formula & symmetry & theory & DOS within ~0.4 eV of E$_F$ [states/eV per atom] & electron spin polarization in an energy window around E$_F$ [%] & max. atomic spin moment m$_s$ [μB] & observed \\
\hline
gamma-Fe2SiO4 & Fd-3m & GGA-PBE & 0.420 & -99.98 & 3.441 & Fe2SiO4 (fayalite, Pnma): ordered moment = 4 μB (for Fe, 10 K, M2 site, neutron diffraction) \\